First-principles data

Formula  Case  Method  Remark  Segregation energy relative to the most stable site in bulk Cu (negative = favourable) [eV]
N diffusion along the Σ5 (001) twist grain boundary in fcc Cu  -  DFT-PBEsol  the same calculation in r2SCAN missed its lab check  -0.67
B diffusion along the coincidence interface of Cu(111) with N-terminated WC-type TaN(0001)  matched at 4:3 surface cells, rotated by 30°, TaN strained by -0.6% and -0.6%  DFT-PBEsol  the same calculation in r2SCAN missed its lab check; an idealized interface  -1.52
O diffusion along the coincidence interface of Cu(111) with Ta-terminated trigonal Ta2N(0001)  13:9 surface unit cells, twist angle 13.9°, in-plane strain in Ta2N of -1.2% and -1.2%  RPBE  the same calculation in r2SCAN missed its lab check; an idealized interface  -2.57
Si transport along the coincidence interface of Cu(111) with Ru(0001)  surface cell ratio 13:12, misorientation 16.1°, Ru strain ε1 = -2.7%, ε2 = -2.7%  DFT-PBEsol  the same calculation in r2SCAN missed its lab check; an idealized interface  -0.49